Computed values

r²SCAN+rVV10 run on shorted PbTiO3 FeCAP (P4mm phase, (001) orientation) with SrO-terminated SrIrO3(001) on both sides, 17 cation-containing layers, TiO2 facing the electrodes, cubic SrIrO3 perovskite strained into registry with the film, atomically abrupt, monodomain (remark: the same calculation in HSE06 missed its lab check; carriers spilled into the film in r2SCAN+rVV10, so barriers and fields reflect a pinned band edge, not the interface) finished: conduction-band offset from the electrode Fermi level (P away from the interface) = 1.42 eV, Schottky barrier for electrons Φ_Bn (P toward the contact) = -0.08 eV, p-type SBH (polarization away from the interface) = 0.53 eV, hole SBH at the interface on the head side of the polarization vector = 2.03 eV
transition-state theory on optB88-vdW//r²SCAN+rVV10 run on methylated amorphous SiO2 (a model of SiOCH), with 2.8 Si-CH3 and 1.4 OH per nm², (benzene)(1,3-cyclohexadiene)ruthenium adsorbed on a full inhibitor layer of bis(dimethylamino)dimethylsilane (bound by SiMe2(NMe2)2 + H* → SiC4H12N* + C2H7N; 0.7 per nm²), 1.45 nm² cell, gas at 10 Pa (remark: not checked against measurements; one patch of a glass that a learned potential made; the slab may have a lower form; with estimated vibrations) finished: log₁₀ of the equilibrium fractional surface coverage of the undissociated molecule at 250 °C, reactions excluded = -6.3
transition-state theory on ωB97M-V//PBE0-D3(BJ) run on the gas-phase reaction MgH2 + NH3 → MgH(NH2) + H2 (remark: not checked against measurements; the barrier from the reactants' complex may be much higher) finished: log10(k_obs/s⁻¹) under pseudo-first-order conditions, 100 Pa co-reactant, 200 °C = 2.3, log10(k_obs/s⁻¹) under pseudo-first-order conditions, 100 Pa co-reactant, 300 °C = 2.6, log10(k_obs/s⁻¹) under pseudo-first-order conditions, 100 Pa co-reactant, 400 °C = 2.9
r²SCAN+rVV10 run on a-Si3N4 surface bearing 4.3 NH2 groups and 4.3 NH groups per nm², full inhibitor layer of 1,2,4-triazole (bound by triazole + NH2* → C2H2N3* + NH3), 3.4 molecules per nm² in a 1.16 nm² surface cell (remark: one patch of a glass that a learned potential made; the slab has a lower form; this layer may not form) finished: energy of the highest occupied electronic state of the slab with respect to the vacuum level = -6.67 eV, slab CBM position on the absolute (vacuum) energy scale = -2.62 eV
r²SCAN+rVV10 run on clean (110) surface of InP, surface In atom (bonded to 3 P, and to O of the adsorbate; 0.5 Å below the adsorbate-free surface's top heavy atom) beside intact adsorbed MeOH, 0.68 nm⁻² coverage finished: shortest In–P bond = 2.53 Å, maximum In–P bond length = 2.54 Å, In–O(ads) bond length = 2.31 Å
r²SCAN-D4//ωB97X-D3(BJ) run on the gas-phase dissociation OsO2 → OsO + O (remark: not checked against measurements; a ground state's spin is unsure; lacks the spin-orbit correction) finished: dissociation energy at 0 K = 6.85 eV
rev-vdW-DF2//r²SCAN+rVV10 run on clean (111) facet of Pt, tetrakis(tert-butoxo)hafnium adsorbed, A = 1.67 nm² per cell (remark: this method missed its lab check on desorption; its electronic state is in doubt) finished: energy change on adsorption of the intact molecule (negative if bound) = -1.93 eV
DFT (r2SCAN) run on P substituting for Al at the metastable form of the coincidence interface of RuAl(110) with O-terminated α-quartz SiO2(0001), minimum-energy site, areal solute density 1/1.26 nm⁻², commensurate 10:6 surface cells, θ = 0°, ε(SiO2) = 1.1%, -1% (remark: an idealized interface, with no sites tried inside the SiO2; the partner has distorted; the clean interface may be only metastable; may not be fully relaxed; the host has moments that may be an artifact; the interface was relaxed in a higher electronic state) finished: shortest P-Ru distance from the solute = 2.26 Å, shortest P-Al distance from the solute = 2.73 Å, Bader charge of the P solute = -0.21 e, Voronoi atomic volume of segregated P = 11.6 Å3
DFT-PBEsol run on Ge-I, substitutional tungsten dopant, neutral charge state, spin magnetic moment 2 μ_B (remark: from a small supercell, whose images affect the defect strongly) finished: d(W–Ge) for the 4 closest Ge atoms = 2.46 Å
DFT (r2SCAN) run on diamond cubic Si [Fd-3m], substitutional thallium dopant, minimum-energy configuration at every charge state finished: relaxation volume of the defect with charge 0 = 12.5 Å3, rate of change of formation energy with (001) in-plane biaxial tensile strain at charge 0 = -96 meV/%, minimum ∂E_form/∂ε over orientations, uniaxial tension along [110] with lateral relaxation, charge state 0 = -71 meV/%, strain derivative of the defect formation energy for uniaxial stress along [110] (tensile strain positive), charge state 0, maximum over defect orientations = -19 meV/%
HSE06//r²SCAN+rVV10 run on initially clean GaAs(110) after adsorption of 3.0 Cl atoms per nm², removal of one surface atom as GaCl(g), surface area of 1.35 nm² per cell (remark: not checked against measurements; a rebuilt layer, which a real surface needn't reach; an upper bound) finished: energy of removal at the most favourable site found, using surface ligands where any are needed = 2.59 eV
hybrid DFT (HSE06) run on near-interfacial V_O defect with one H atom added, a-SiO2 on a-InGaZnO4, model #2, 1.8 Å deep in a-SiO2, measured from interface 2 (remark: one site in one model; shallow levels aren't counted; the passivant doesn't stay bonded at the defect; includes a wider rearrangement of the stack; its depth differs with its charge) finished: stable defect charge at E_F − E_V = 0, with E_V that of a-InGaZnO4 = 3 e, thermodynamically stable charge state for E_F at the a-InGaZnO4 CBM = 1 e
HSE06 on r²SCAN geometries run on non-crystalline In-Zn oxide of metal composition In:Zn = 5:1, In atom (with a share of the trapped electrons; neighbours O at 2.19, 2.24, 2.27, 2.29 and 2.40 Å; nearest metal In at 2.99 Å; 2.01 Å from the defect) at an O vacancy (charge 0; the missing O was bonded to 4 In; nearest metals In at 1.8 Å, In at 2.0 Å, In at 2.8 Å, In at 2.8 Å and In at 3.7 Å) (remark: such values missed their lab check, which had only other elements; a learned potential made the glass; the structure isn't a minimum in HSE06; it may ionize in a larger cell; includes a lasting rearrangement of the glass) finished: nuclear quadrupole interaction constant C_Q(¹¹⁵In) = -212 MHz, quadrupolar asymmetry parameter η_Q = 0.42
rev-vdW-DF2 run on the reaction cyclo[CH(Si)CHCHCHCH]* → (Cp)* + Si* on Si-terminated ZrSi2(021) (axes c < a < b) (remark: not checked against measurements) finished: surface reaction energy ΔE, each adsorbate in its own cell = -0.18 eV
DFT (r2SCAN) run on TaC [Fm-3m], tungsten diffusion via vacancies, occupying the Ta lattice site, associated with a missing Ta atom (remark: not checked against measurements) finished: vacancy–solute binding energy, positive for attraction = 0.16 eV
DFT (r2SCAN) run on CaF2 [Fm-3m], CaF2-type, under uniaxial tensile stress along [111] (remark: past the first instability in r2SCAN) finished: relative change in volume ΔV/V_0 under 12.5% tensile strain = 5.0 %, relative change in volume ΔV/V_0 under 15% tensile strain = 6.2 %, relative change in volume ΔV/V_0 under 17.5% tensile strain = 7.5 %, relative change in volume ΔV/V_0 under 20% tensile strain = 8.9 %
HSE06 on r²SCAN geometries run on amorphous In-Ga-Zn oxide (In:Ga:Zn = 5:1:6), O atom (bonded to 2 In and 1 Zn; to 2 In and 2 Zn without the defect; 3.73 Å from the defect) at interstitial H (charge +1; as a hydroxyl; nearest metals Zn at 2.5 Å, Zn at 2.6 Å, In at 2.7 Å, In at 3.0 Å and Zn at 3.3 Å) (remark: such values missed their lab check; a learned potential made the glass) finished: ¹⁷O quadrupole coupling constant (C_Q) = 4.64 MHz
PBE0-D3(BJ)//ωB97X-D3(BJ) run on process SiH3F(g) + e⁻ → SiH2F(g) + H⁺(g) + 2e⁻ (remark: not checked against measurements) finished: 0 K thermochemical limit for the reaction = 17.42 eV
r²SCAN+rVV10 run on a shorted capacitor of tetragonal (P4mm) BaTiO3 (001) between SrO-ended SrRuO3(001) electrodes, 17 cation planes thick, ending in TiO2, at -2.2% biaxial strain, cubic perovskite SrRuO3 strained to fit the film, abrupt single-domain model (remark: not checked against measurements; a band edge is near the Fermi level in r2SCAN+rVV10, so carriers may spill into the film) finished: out-of-plane polarisation at the film centre normalised to the bulk value = 78 %
optB88-vdW//rev-vdW-DF2 run on AlF2I adsorbed on the Al-terminated Al3Ti(110) surface (remark: the same calculation in rev-vdW-DF2 missed its lab check) finished: E_ads (negative if bound) = -2.30 eV, E_form using solid Al and HF, HI and H2 gases as references = -5.98 eV
rev-vdW-DF2 run on transfer of one chlorine atom from adsorbed Mo(NH2)Cl to the Mo/N-terminated β-Mo2N(001) surface to leave adsorbed Mo(NH2) (remark: this method puts whole depositions too far uphill; the program warned about an electronic state) finished: surface reaction energy ΔE, each adsorbate in its own cell = 0.67 eV
DFT (r2SCAN) run on non-crystalline In-Zn oxide of metal composition In:Zn = 1:1, O atom (bonded to 4 In; 2.54 Å from the defect) at an O vacancy holding two H (charge 0; as two H on metals; the missing O was bonded to 4 In; nearest metals In at 2.1 Å, In at 2.1 Å, In at 2.3 Å, In at 2.5 Å and In at 3.5 Å) (remark: such values missed their lab check; a learned potential made the glass; includes a lasting rearrangement of the glass; the sign means little, as η is near 1) finished: ¹⁷O quadrupole coupling constant (C_Q) = 2.17 MHz, quadrupolar asymmetry parameter η_Q = 0.92
DFT-PBEsol run on Zn GB diffusion in fcc Al (along the Σ7 (321)[-111] symmetric tilt GB) (remark: the same calculation in r2SCAN missed its lab check) finished: activation energy for diffusion along [-111] (including any defect formation energy) = 0.99 eV, activation energy for diffusion along [1-45] (including any defect formation energy) = 0.99 eV, activation energy difference relative to bulk diffusion, along the easiest direction = -0.30 eV, Q_gb − Q_v + E_seg (minimum over directions, E_seg < 0 for segregation) = -0.52 eV
DFT (r2SCAN) run on Rh-for-Ru substitution in amorphous Ru80P20, avg. over sites (remark: not checked against measurements; a learned potential made the glass; sites were chosen for an easy hop of the host's atom) finished: vacancy binding energy, E_b, with a neighbouring Ru vacancy (positive if attractive) = 0.10 eV, barrier to jump into a neighbouring Ru vacancy = 0.90 eV